Relaxed structures from a DFT study of these cases:
- an N dangling bond (backed by two Si) with S in place of the N near the interface of Si3N4 on the polar faces of GaN
- an N dangling bond (backed by two Si) near the interface of Si3N4 on the polar faces of GaN

They can include metastable forms and reference structures, such as a clean host or a free molecule. Learned potentials proposed many of the starting structures, and made any amorphous part.

A periodic cell (Ga75H20N145SSi50), relaxed in HSE06:
291
Lattice="11.4786 0 0 -0.4415 11.4701 0 -0.2932 -0.2245 23.9293" pbc="T T T"
H 7.241 10.298 0.02
N 10.163 1.229 0.443
N 0.032 6.626 0.534
N 9.186 4.402 0.683
N 6.995 1.963 0.813
N 3.84 2.71 0.835
N 0.764 3.562 0.83
N 6.133 4.978 0.764
N 2.167 8.854 0.833
N 10.54 9.632 0.786
N 4.305 11.084 0.774
N 1.687 0.429 0.855
N 3.057 5.773 0.88
N 8.307 7.354 0.925
N 5.266 8.074 0.897
N 7.418 10.399 1.007
Ga 8.741 2.496 1.252
Ga 10.137 7.836 1.348
Ga 9.232 10.968 1.315
Ga 6.531 0.267 1.447
Ga 0.405 1.678 1.359
Ga 5.692 3.17 1.408
Ga 10.955 4.871 1.412
Ga 4.753 6.258 1.417
Ga 1.782 7.026 1.364
Ga 0.842 10.179 1.39
Ga 3.377 0.898 1.451
Ga 2.584 4.08 1.464
Ga 7.848 5.558 1.456
Ga 3.918 9.334 1.491
Ga 7.001 8.611 1.559
N 0.355 1.74 3.335
N 8.798 2.503 3.268
N 10.968 4.83 3.333
N 10.107 7.842 3.31
N 9.22 10.935 3.295
N 6.533 0.192 3.398
N 3.476 0.945 3.402
N 5.653 3.259 3.367
N 2.569 3.998 3.405
N 7.876 5.547 3.376
N 4.815 6.314 3.386
N 1.69 7.086 3.351
N 3.91 9.361 3.409
N 0.815 10.12 3.362
N 7.003 8.609 3.461
Ga 1.682 0.449 3.981
Ga 10.092 1.234 3.989
Ga 7.012 1.994 3.952
Ga 3.9 2.732 4.026
Ga 0.802 3.507 3.997
Ga 9.213 4.266 3.979
Ga 6.103 5.027 4.018
Ga 3.023 5.802 3.979
Ga -0.052 6.597 4.016
Ga 8.352 7.332 4.014
Ga 2.122 8.858 4.018
Ga 10.53 9.643 3.973
Ga 7.456 10.424 4.003
Ga 5.229 8.08 4.055
Ga 4.345 11.154 4.052
N 7.006 1.985 5.923
N 9.216 4.274 5.931
N 3.02 5.8 5.946
N 10.528 9.643 5.93
N 1.687 0.455 5.955
N 10.092 1.221 5.951
N 3.9 2.743 5.976
N 0.807 3.508 5.952
N 6.115 5.031 5.959
N -0.068 6.577 5.963
N 8.343 7.342 5.954
N 5.226 8.092 5.988
N 2.13 8.87 5.965
N 7.454 10.411 5.953
N 4.343 11.155 5.993
Ga 6.56 0.207 6.592
Ga 3.447 0.963 6.612
Ga 0.379 1.729 6.62
Ga 8.761 2.491 6.577
Ga 5.673 3.241 6.586
Ga 2.572 4.02 6.602
Ga 10.98 4.783 6.596
Ga 7.885 5.551 6.561
Ga 4.782 6.296 6.595
Ga 1.711 7.081 6.591
Ga 10.102 7.875 6.598
Ga 7.003 8.623 6.572
Ga 3.893 9.367 6.607
Ga 0.808 10.147 6.612
Ga 9.216 10.908 6.603
N 8.754 2.498 8.527
N 5.667 3.236 8.537
N 7.879 5.566 8.498
N 4.785 6.287 8.542
N 1.715 7.085 8.533
N 10.108 7.902 8.546
N 6.995 8.626 8.515
N 3.89 9.354 8.546
N 6.549 0.193 8.553
N 3.451 0.965 8.563
N 0.388 1.723 8.593
N 2.569 4.014 8.565
N 10.992 4.782 8.553
N 0.817 10.143 8.58
N 9.214 10.906 8.56
Ga 9.199 4.296 9.126
Ga 6.126 5.016 9.149
Ga -0.056 6.598 9.136
Ga 8.333 7.355 9.116
Ga 5.233 8.081 9.135
Ga 10.079 1.228 9.182
Ga 6.993 1.977 9.183
Ga 3.898 2.747 9.206
Ga 3.01 5.798 9.197
Ga 2.131 8.856 9.217
Ga 7.445 10.397 9.181
Ga 4.321 11.138 9.165
Ga 1.714 0.436 9.266
Ga 0.829 3.499 9.262
Ga 10.546 9.68 9.276
N 8.342 7.382 11.032
N 10.042 1.247 11.111
N 9.184 4.338 11.052
N 6.138 4.985 11.097
N 3.002 5.801 11.144
N -0.066 6.632 11.055
N 5.247 8.048 11.072
N 7.433 10.396 11.148
N 4.285 11.087 11.1
N 1.744 0.414 11.233
N 6.991 1.959 11.152
N 3.9 2.754 11.161
N 2.142 8.827 11.175
N 0.816 3.497 11.286
N 10.555 9.747 11.305
Ga 10.943 4.865 11.645
Ga 6.479 0.152 11.709
Ga 8.77 2.563 11.703
Ga 7.863 5.631 11.707
Ga 4.799 6.254 11.699
Ga 10.088 7.905 11.727
Ga 6.998 8.595 11.698
Ga 3.928 9.279 11.74
Ga 3.502 0.96 11.836
Ga 5.669 3.218 11.764
Ga 1.668 7.048 11.812
Ga 0.338 1.642 11.867
Ga 2.614 4.046 11.92
Ga 9.13 11.008 11.861
Ga 0.927 10.108 12.004
H 0.131 1.065 13.31
H 3.803 1.136 13.438
N 6.08 -0.026 13.537
N 8.929 2.951 13.569
N 10.72 5.269 13.565
N 8.061 5.801 13.622
N 5.072 6.122 13.588
N 9.981 7.866 13.63
N 6.985 8.323 13.597
N 1.383 7.115 13.738
N 4.048 8.674 13.738
N 5.616 3.133 13.848
N 3.061 4.309 13.771
N 8.996 -0.007 13.934
H -0.051 4.617 13.919
N 1.551 9.791 13.957
H 6.601 3.324 14.057
Si 9.112 4.588 14.081
Si 8.392 7.44 14.143
H 4.24 9.614 14.116
Si 5.503 7.634 14.189
Si 4.649 4.665 14.336
Si -0.247 6.865 14.256
Si 2.375 8.321 14.477
H 9.3 10.975 14.479
Si 5.563 1.31 14.558
Si 6.93 11.154 14.612
Si 8.791 1.692 14.715
S 0.501 3.11 14.821
Si 2.333 3.936 15.244
N 7.21 1.354 15.266
Si 0.881 10.562 15.259
N 1.556 0.74 15.551
N 10.655 10.661 15.674
N 3.436 2.704 15.827
N 9.072 4.343 15.76
N 4.656 0.428 15.906
N 5.692 7.642 15.903
N 8.462 7.847 15.859
N 6.582 10.162 15.934
N 9.965 1.785 16.01
N -0.405 6.77 16.006
N 4.707 4.822 16.081
Si 10.415 3.433 16.244
N 2.806 8.015 16.164
Si -0.109 0.823 16.268
Si 3.044 1.151 16.288
H 8.933 5.15 16.354
N 1.956 5.219 16.402
Si 7.035 8.579 16.443
Si 9.799 7.575 16.899
Si 4.375 7.92 16.897
N 1.248 9.957 16.891
Si 5.268 10.848 16.922
Si 4.567 3.325 16.981
H 6.418 2.007 17.052
Si 0.479 5.72 17.129
Si 3.455 5.382 17.211
Si -0.388 10.202 17.294
N 4.232 9.562 17.525
N 11.023 4.193 17.611
Si 2.496 9.136 17.593
N 5.713 2.336 17.718
N 2.599 1.352 17.927
H 6.811 6.037 17.852
N 10.282 8.911 17.934
N -0.137 0.319 18.005
N 9.397 6.423 18.091
N 4.071 6.688 18.102
N 6.846 0.102 18.177
N 3.521 3.983 18.192
N 7.082 8.756 18.156
H 1.988 0.64 18.301
N 0.606 6.72 18.567
H 8.72 2.136 18.734
Si 7.931 5.987 18.806
Si 2.688 2.719 18.939
Si 7.371 10.349 18.878
N 9.645 2.2 19.147
Si 10.054 3.879 19.084
Si 5.913 1.265 19.154
N 2.107 8.826 19.332
Si 10.37 0.675 19.423
N 8.358 4.423 19.354
Si 10.573 6.503 19.367
N 8.98 10.665 19.5
Si 10.109 9.288 19.636
Si 6.504 8.116 19.721
Si 4.281 6.27 19.825
Si 1.602 7.247 19.924
N 4.986 -0.075 19.955
N 1.309 3.023 19.96
N 3.822 2.283 20.125
N 10.941 4.972 20.078
N 5.429 4.894 20.181
N 2.567 5.845 20.261
N 7.5 6.852 20.254
N 9.902 7.762 20.313
N 4.898 7.916 20.272
N 6.644 9.743 20.318
N 6.403 2.473 20.366
Si 7.109 4.041 20.446
N 2.145 0.308 20.501
Si 1.136 4.647 20.612
N -0.023 9.879 20.583
Si 1.723 10.051 20.569
Si 3.777 0.719 20.799
Si 4.901 3.353 20.762
Si 4.788 9.733 20.8
Si 1.139 1.59 21.049
N 10.999 0.925 21.14
H -0.378 10.692 21.1
N 0.699 7.346 21.537
Si 8.699 7.364 21.468
H 0.158 8.208 21.488
N 3.146 9.88 21.662
Si 7.269 10.083 21.914
N 8.376 0.27 22.151
N 7.364 4.296 22.18
N 0.779 4.819 22.319
N 8.209 8.735 22.319
N 4.521 3.624 22.417
N 9.549 6.016 22.357
N 5.536 10.139 22.4
H 7.574 0.812 22.488
N 4.077 0.929 22.474
Si 9.813 1.249 22.505
N 1.68 2.295 22.532
N 10.124 3.025 22.521
H 5.488 6.109 22.564
Si -0.164 6.224 22.638
Si 8.972 4.388 22.839
Si 5.787 4.713 22.944
Si 3.429 2.396 23.044
Si 0.382 3.343 23.039
Si 4.057 10.82 22.954
H 1.93 8.63 23.743
H 10.176 9.391 23.697
H 7.964 7.287 23.845
H 5.013 7.902 23.809

A periodic cell (Ga75H20N145SSi50, charge +1, net moment 1 μB), relaxed in HSE06:
291
Lattice="11.4786 0 0 -0.4415 11.4701 0 -0.2932 -0.2245 23.9293" pbc="T T T"
H 7.249 10.298 0.025
N 10.159 1.229 0.455
N 0.031 6.63 0.536
N 9.184 4.404 0.689
N 6.994 1.964 0.815
N 3.839 2.711 0.843
N 0.762 3.565 0.839
N 6.133 4.98 0.771
N 2.166 8.855 0.84
N 10.538 9.635 0.793
N 4.303 11.084 0.778
N 1.685 0.432 0.858
N 3.056 5.774 0.882
N 8.307 7.356 0.931
N 5.266 8.075 0.904
N 7.418 10.399 1.013
Ga 8.735 2.5 1.264
Ga 9.231 10.967 1.328
Ga 0.405 1.679 1.369
Ga 5.692 3.17 1.416
Ga 10.952 4.874 1.42
Ga 4.751 6.26 1.425
Ga 1.782 7.027 1.371
Ga 10.136 7.84 1.355
Ga 0.841 10.181 1.397
Ga 6.531 0.269 1.452
Ga 3.375 0.899 1.46
Ga 2.583 4.083 1.472
Ga 7.847 5.562 1.465
Ga 3.917 9.334 1.498
Ga 6.999 8.611 1.566
N 0.355 1.742 3.342
N 8.798 2.506 3.276
N 10.968 4.832 3.34
N 10.108 7.844 3.316
N 9.22 10.937 3.304
N 6.534 0.194 3.403
N 3.476 0.947 3.409
N 5.654 3.261 3.374
N 2.569 4 3.413
N 7.877 5.548 3.384
N 4.815 6.314 3.393
N 1.691 7.087 3.356
N 3.91 9.362 3.415
N 0.815 10.122 3.368
N 7.004 8.61 3.468
Ga 1.682 0.45 3.986
Ga 10.091 1.236 3.995
Ga 7.012 1.995 3.958
Ga 3.901 2.735 4.03
Ga 0.802 3.51 4.001
Ga 9.213 4.269 3.986
Ga 6.104 5.029 4.025
Ga 3.023 5.804 3.985
Ga -0.052 6.599 4.021
Ga 8.353 7.333 4.02
Ga 2.122 8.859 4.022
Ga 10.531 9.644 3.978
Ga 7.456 10.425 4.008
Ga 5.23 8.081 4.06
Ga 4.345 11.155 4.056
N 7.008 1.987 5.93
N 9.218 4.276 5.939
N 10.529 9.644 5.938
N 1.688 0.457 5.96
N 10.093 1.223 5.959
N 3.902 2.746 5.982
N 0.808 3.51 5.959
N 6.118 5.033 5.967
N 3.021 5.802 5.954
N -0.066 6.578 5.97
N 8.345 7.343 5.962
N 5.228 8.094 5.994
N 2.131 8.871 5.971
N 7.455 10.412 5.96
N 4.346 11.157 5.999
Ga 6.562 0.209 6.593
Ga 3.45 0.965 6.609
Ga 0.381 1.731 6.619
Ga 8.762 2.494 6.581
Ga 5.676 3.243 6.588
Ga 2.574 4.022 6.603
Ga 10.981 4.785 6.6
Ga 7.887 5.553 6.565
Ga 4.784 6.299 6.598
Ga 1.712 7.083 6.594
Ga 10.104 7.875 6.601
Ga 7.005 8.623 6.574
Ga 3.895 9.369 6.607
Ga 0.81 10.148 6.611
Ga 9.216 10.909 6.603
N 8.756 2.501 8.535
N 5.672 3.238 8.544
N 7.885 5.567 8.507
N 4.787 6.289 8.549
N 1.716 7.087 8.54
N 6.998 8.626 8.52
N 6.553 0.196 8.558
N 3.456 0.969 8.564
N 0.39 1.724 8.597
N 2.571 4.017 8.571
N 10.996 4.783 8.563
N 10.112 7.901 8.554
N 3.893 9.356 8.55
N 0.819 10.146 8.584
N 9.215 10.907 8.565
Ga 9.203 4.298 9.13
Ga 6.13 5.02 9.148
Ga -0.053 6.599 9.141
Ga 8.336 7.357 9.119
Ga 5.236 8.084 9.134
Ga 10.08 1.229 9.175
Ga 6.996 1.978 9.184
Ga 3.903 2.751 9.199
Ga 3.013 5.802 9.196
Ga 2.135 8.859 9.214
Ga 7.445 10.396 9.178
Ga 4.325 11.141 9.156
Ga 1.719 0.44 9.252
Ga 0.832 3.498 9.256
Ga 10.548 9.679 9.268
N 8.346 7.384 11.039
N 10.044 1.247 11.112
N 9.194 4.337 11.065
N 6.144 4.991 11.101
N 3.004 5.804 11.149
N -0.059 6.628 11.069
N 5.248 8.054 11.077
N 4.288 11.092 11.098
N 1.758 0.422 11.23
N 6.995 1.958 11.162
N 3.908 2.758 11.162
N 2.144 8.835 11.179
N 7.433 10.394 11.151
N 0.82 3.488 11.293
N 10.556 9.746 11.306
Ga 10.956 4.859 11.643
Ga 6.483 0.149 11.708
Ga 8.773 2.561 11.701
Ga 7.87 5.632 11.705
Ga 4.803 6.26 11.693
Ga 10.092 7.902 11.728
Ga 7.001 8.593 11.702
Ga 3.93 9.286 11.734
Ga 3.517 0.967 11.809
Ga 0.34 1.63 11.847
Ga 5.678 3.226 11.762
Ga 1.675 7.058 11.815
Ga 9.13 11.004 11.84
Ga 2.617 4.047 11.904
Ga 0.923 10.119 11.978
H 0.129 0.982 13.278
N 6.053 -0.058 13.532
H 3.875 1.171 13.457
N 8.946 2.941 13.577
N 10.775 5.233 13.602
N 8.09 5.793 13.622
N 5.066 6.132 13.588
N 9.991 7.843 13.635
N 6.987 8.315 13.606
N 1.389 7.162 13.745
N 4.041 8.697 13.747
N 5.602 3.144 13.84
N 3.052 4.304 13.766
N 8.968 -0.004 13.943
H 0.018 4.583 13.92
N 1.539 9.86 13.959
H 6.583 3.322 14.071
Si 9.133 4.576 14.078
H 4.259 9.64 14.105
Si 8.396 7.434 14.15
Si 5.494 7.643 14.192
Si 4.646 4.672 14.322
Si -0.228 6.867 14.268
Si 5.494 1.292 14.52
Si 2.37 8.374 14.482
H 9.263 10.967 14.475
Si 6.899 11.148 14.611
Si 8.744 1.684 14.708
S 0.548 2.971 14.793
N 7.161 1.353 15.244
Si 2.362 3.917 15.242
Si 0.828 10.635 15.225
N 1.439 0.869 15.621
N 10.635 10.653 15.725
N 3.433 2.677 15.835
N 9.096 4.352 15.759
N 4.62 0.402 15.914
N 5.675 7.644 15.908
N 8.465 7.853 15.866
N 6.572 10.16 15.938
N 9.913 1.786 16.032
N -0.401 6.771 16.014
N 4.675 4.812 16.069
N 2.772 8.063 16.179
Si 3.046 1.146 16.348
Si 10.396 3.414 16.263
H 8.992 5.17 16.346
Si 11.232 0.788 16.386
N 1.933 5.196 16.378
Si 7.026 8.575 16.447
Si 9.805 7.578 16.906
Si 4.357 7.921 16.904
N 1.322 10.135 16.87
Si 5.269 10.846 16.933
H 6.403 1.997 17.046
Si 4.565 3.323 16.986
Si 0.473 5.714 17.134
Si 3.433 5.376 17.205
Si -0.334 10.197 17.336
N 4.243 9.562 17.543
N 11.034 4.168 17.61
Si 2.512 9.193 17.587
N 5.701 2.325 17.716
H 6.814 6.034 17.844
N 2.59 1.348 17.965
N 10.35 8.896 17.951
N -0.159 0.302 18.063
N 9.402 6.419 18.089
N 4.044 6.682 18.094
N 6.846 0.103 18.181
N 3.502 3.979 18.184
N 7.084 8.751 18.159
H 2.026 0.624 18.379
N 0.608 6.702 18.567
H 8.683 2.134 18.826
Si 7.931 5.983 18.804
Si 7.362 10.341 18.887
Si 2.68 2.729 18.963
Si 10.048 3.867 19.097
Si 5.909 1.264 19.163
N 9.639 2.189 19.158
N 8.356 4.418 19.349
N 2.073 8.849 19.304
Si 10.573 6.496 19.373
Si 10.343 0.662 19.486
N 8.97 10.645 19.515
Si 6.497 8.109 19.726
Si 10.11 9.28 19.655
Si 4.274 6.264 19.825
Si 1.601 7.25 19.916
N 4.977 -0.072 19.953
N 1.299 3.024 19.972
N 3.821 2.287 20.133
N 10.936 4.965 20.077
N 5.422 4.89 20.171
N 2.564 5.847 20.261
N 7.496 6.845 20.252
N 9.893 7.754 20.312
N 4.887 7.91 20.262
N 6.63 9.738 20.321
N 6.404 2.474 20.365
Si 7.106 4.046 20.45
N 2.135 0.312 20.506
Si 1.131 4.651 20.624
N -0.029 9.878 20.602
Si 1.715 10.056 20.577
Si 3.772 0.72 20.806
Si 4.902 3.353 20.772
Si 4.782 9.733 20.802
Si 1.131 1.591 21.068
H -0.387 10.677 21.137
N 10.992 0.916 21.168
N 0.695 7.344 21.525
Si 8.693 7.357 21.474
H 0.155 8.206 21.483
N 3.139 9.88 21.656
Si 7.26 10.081 21.92
N 8.369 0.269 22.157
N 7.362 4.3 22.181
N 0.774 4.821 22.325
N 8.202 8.732 22.315
N 4.522 3.622 22.423
N 9.547 6.014 22.358
N 5.526 10.137 22.399
H 7.565 0.81 22.493
N 4.071 0.927 22.478
Si 9.802 1.249 22.536
N 1.678 2.298 22.542
N 10.121 3.024 22.528
H 5.484 6.106 22.564
Si -0.166 6.227 22.646
Si 8.969 4.388 22.847
Si 5.786 4.715 22.955
Si 4.052 10.819 22.962
Si 3.429 2.397 23.055
Si 0.379 3.345 23.05
H 1.929 8.632 23.75
H 10.177 9.395 23.704
H 5.012 7.901 23.815
H 7.962 7.286 23.852
